DFT results

Sc7Hf2 [P-31m], neutral Sc vacancy (next to 6 Hf and 6 Sc), 27-atom cell, Sc-rich
functional: rev-vdW-DF2
remark: doubtful: it includes the strain energy of another functional's geometry
energy of formation: 2.29 eV

ordered In$_{0.5}$Ga$_{0.5}$As [Pmc2$_{1}$], neutral Ga vacancy ($\mathrm{V_{Ga}}$), 32-atom cell
functional: HSE06 hybrid DFT
computed largest gap near E$_{F}$: 0.620 eV
computed highest occupied to lowest unoccupied eigenvalue gap: 0.000 eV
expt.: In0.5Ga0.5As (alloy): band gap = 0.8 eV (polycrystal, 100 K, direct, n = 5e16 to 2.5e18 cm-3, photoconductivity)

LuPb2SbO6 [C2/m], neutral H interstitial, 30-atom cell
functional: r2SCAN meta-GGA
remark: doubtful: the cell's symmetry or starting geometry may have kept it from a lower structure
total spin magnetic moment of the cell: 1 μ_B
maximum spin magnetic moment on a single atom: 0.496 μ_B

Zn$_{3}$Pd$_{2}$PtMg$_{3}$ [P-62m]
functional: HSE06 hybrid DFT
electronic DOS in a window of about ±0.4 eV centered on the Fermi energy: 0.287 states/eV per atom

In$_{8}$Se, thin (100)-oriented layer, about 11 Å thick, with Al for the outermost In
functional: DFT (PBEsol)
mean nearest-neighbour distance: 2.959 Å
vertical height h between the lowest and highest atoms: 8.735 Å
substituent–host NN distance in the slab: 2.734 Å

Pt5SnSb [P4/mmm], Bi substituting for Sb, 1 in 4
functional: HSE06 hybrid DFT
remark: doubtful: it includes the strain energy of another functional's geometry
substitution energy E$_{sub}$: 1.10 eV

RuTi$_{6}$Si$_{11}$ [P1], far pair
functional: r²SCAN+D3(BJ)-ATM
electronic DOS in a window of about ±0.4 eV centered on the Fermi energy: 0.452 states/eV per atom
pair binding energy (negative = bound): -0.245 eV

ordered MgSn$_{0.5}$Ge$_{0.5}$N$_{2}$ [Pc]
functional: MACE-MPA-0 (machine-learned potential)
arithmetic mean of the Voigt and Reuss shear moduli: 62.88 GPa
Young's modulus E in the Hill approximation: 162.4 GPa
Poisson's ratio (Hill): 0.291

2H-molybdenum diselenide [P6$_{3}$/mmc], Y substitutional on Mo ($\mathrm{Y_{Mo}}$), 1 in 8
functional: r²SCAN+D3(BJ)
substitution energy E$_{sub}$: 0.34 eV

chalcopyrite copper gallium sulfide, Ge substitutional on Ga ($\mathrm{Ge_{Ga}}$), 1 in 8
functional: mBEEF
remark: doubtful: it includes the strain energy of another functional's geometry
substitution energy E$_{sub}$: 2.12 eV

(100)-oriented Zn$_{4}$La surface [Cmcm], 9.4 Å film
functional: r²SCAN+SOC
electronic DOS in a window of about ±0.2 eV centered on the Fermi energy: 0.628 states/eV per atom

Al$_{2}$ScN$_{3}$ [Cm], C substitutional on N ($\mathrm{C_{N}}$) (site 2 of 6), 16.7% C
functional: SCAN
remark: doubtful
total spin magnetic moment of the cell: 0.250 μ_B
maximum spin magnetic moment on a single atom: 0.075 μ_B

BaSrPtGe [R3m], Ga substituting for Ge, 1 in 7
functional: optB88-vdW
substitution energy E$_{sub}$: 0.08 eV

(010)-oriented CoFe$_{2}$Mn$_{3}$ surface [Cmm2], 3.9 Å film
functional: HSE06 hybrid DFT
net magnetization: 3.19 μ_B/atom

Co$_{2}$MoTi$_{3}$ [P4/mmm]
functional: AM05
V/N: 13.6 Å^3/atom

(001)-oriented Fe$_{4}$HfGe$_{6}$ surface [I-42m], 4.3 Å film
functional: DFT-LDA
electron work function: 4.58 eV

Y8BTe4S3 [R-3m], neutral Y vacancy (3-fold site), 32-atom cell
functional: DFT (PBEsol)
electronic DOS in a window of about ±0.4 eV centered on the Fermi energy: 0.343 states/eV per atom

Au4Ga3Sb3 [P3m1], Zn substituting for Au (site 3 of 4), 1 in 12
functional: AM05
remark: doubtful: it includes the strain energy of another functional's geometry
substitution energy E$_{sub}$: 0.64 eV

WTiO4 [I41md], (110) surface, 9.5 Å film
functional: r2SCAN meta-GGA
E$_{surf}$: 1.00 J/m^2

Mg2CoCu3O6 [Pm]
functional: HSE06 hybrid DFT
net magnetization: 0.50 μ_B/atom

MgLu2TiO6 [P21/c]
functional: HSE06 hybrid DFT
computed min. direct gap: 5.241 eV

In$_{4}$CuPd$_{2}$ [R-3m], neutral In vacancy ($\mathrm{V_{In}}$) (6-fold site), 28-atom cell
functional: HSE06 hybrid DFT
electronic DOS in a window of about ±0.4 eV centered on the Fermi energy: 0.387 states/eV per atom

AlB2-type scandium diboride, Zn substitutional on Sc ($\mathrm{Zn_{Sc}}$), 1 in 8
functional: vdW-DF3-opt1
electronic DOS in a window of about ±0.4 eV centered on the Fermi energy: 0.269 states/eV per atom

Nb$_{4}$Ta$_{2}$As$_{3}$P$_{3}$ [C2], neutral P on the Nb site ($\mathrm{P_{Nb}}$) (site 3 of 3), 36-atom cell
functional: HSE06 hybrid DFT
computed highest occupied to lowest unoccupied eigenvalue gap: 0.000 eV